Calculated properties

Q: What does rSCAN give for a freestanding sheet of S4 Se3 Si2 Te1 Ti2?
A: The average DOS within approximately ±0.2 eV of the Fermi level is 0.223 states/eV per atom.

Task: estimate the RPBE result for C1 N3 Ti4 (#221).
Answer: average DOS within approximately ±0.2 eV of the Fermi level 0.377 states/eV per atom, isotropic shear modulus μ (Hill approximation) 196.5 GPa, E_Hill 470.6 GPa, c11 557.7 GPa, c12 110.3 GPa and c44 180.1 GPa

Q: What does DFT-PBEsol give for intermetallic Fe6PtNi (#187)?
A: The average DOS within approximately ±0.2 eV of the Fermi level is 1.517 states/eV per atom, the spin polarisation in the vicinity of the Fermi level is 53.59 % and the maximum atom-resolved spin moment is 1.222 μB.

Task: estimate the DFT (r2SCAN) result for Ni5Ge2Si3 (P4/mmm).
Answer: average DOS within approximately ±0.2 eV of the Fermi level 0.340 states/eV per atom

Q: What does rSCAN give for a freestanding sheet of SnReS4 (tin rhenium sulfide)?
A: The average DOS within approximately ±0.2 eV of the Fermi level is 0.150 states/eV per atom.

Task: estimate the DFT-PBE result for SnMoO5 (tin molybdenum oxide) (#38) (under an applied pressure of 15 GPa) (remark: doubtful).
Answer: average DOS within approximately ±0.2 eV of the Fermi level 0.139 states/eV per atom

Q: What does DFT-PBE give for Fe4N (iron nitride) (#221) (uniaxial strain ε = -0.5% along [001])?
A: The average DOS within approximately ±0.2 eV of the Fermi level is 0.871 states/eV per atom, the spin polarisation in the vicinity of the Fermi level is -66.18 % and the maximum atom-resolved spin moment is 2.943 μB.
As measured, unstrained Fe4N (E2_1 cubic, Pm-3m) has an ordered moment of 2.01 μB (for Fe, 3c site).

Q: What does DFT-PBEsol give for alpha-Ti (applied [0001]–[1-100] shear of +3.6%)?
A: The average DOS within approximately ±0.2 eV of the Fermi level is 1.080 states/eV per atom, the ⟨vF⟩ is 2.668 10⁵ m/s, the strain energy per atom is 3.234 meV atom⁻¹ and the shear stress is 1.575 GPa.

Task: estimate the DFT (LDA) result for Pt3 S1 Se5 (#156) (ε_biax = +3% in the (0001) plane, all other strains zero).
Answer: average DOS within approximately ±0.2 eV of the Fermi level 0.239 states/eV per atom, strain energy per atom 26.36 meV atom⁻¹ and average in-plane normal stress (+ tensile, − compressive) 6.965 GPa

Task: estimate the DFT (r2SCAN) result for MoCrSi2 (molybdenum chromium silicide) (#4) (biaxial ε∥ = -1.6%, (100) plane).
Answer: average DOS within approximately ±0.2 eV of the Fermi level 0.792 states/eV per atom, strain energy per atom 9.828 meV atom⁻¹ and average in-plane normal stress (+ tensile, − compressive) -7.564 GPa

Q: What does r²SCAN+D4 give for As2 Cd4 Se1 (#187)?
A: The average DOS within approximately ±0.2 eV of the Fermi level is 0.067 states/eV per atom.

Q: What does DFT (r2SCAN) give for intermetallic PdIn3 (#194) (remark: doubtful)?
A: The average DOS within approximately ±0.2 eV of the Fermi level is 0.416 states/eV per atom.

Task: estimate the DFT (LDA) result for ScTaAl2 (Pmn21).
Answer: average DOS within approximately ±0.2 eV of the Fermi level 0.640 states/eV per atom

Q: What does DFT-PBE give for ScMn5Sn2C2 (scandium manganese tin carbide) (#139)?
A: The average DOS within approximately ±0.2 eV of the Fermi level is 0.969 states/eV per atom, the spin polarisation in the vicinity of the Fermi level is -22.11 % and the maximum atom-resolved spin moment is 3.009 μB.

Task: estimate the DFT-PBEsol result for ZrN (P63/mmc) (-1% uniaxial strain along [0001]).
Answer: average DOS within approximately ±0.2 eV of the Fermi level 0.250 states/eV per atom, strain energy per atom 1.826 meV atom⁻¹ and uniaxial normal stress (compression negative) -5.144 GPa

Task: estimate the DFT-PBEsol result for GaAl3Sb4 (Pmm2).
Answer: average DOS within approximately ±0.2 eV of the Fermi level 0.548 states/eV per atom